Calculated properties

Within r2SCAN+rVV10, a free-standing GeO2(110) thin film (rutile, P42/mnm, 6 cation layers) (dopants in the second cation layer: 1 Hf for Ge in a bare 2×1 cell of 36 Å²) (remark: not checked against measurements) is found to have a solution energy (taking up monoclinic HfO2 and giving off rutile GeO2) of 1.349 eV per Hf and a Δ(E_vac,near − E_vac,far) on doping (faces near to and far from the dopants) of -0.07 eV.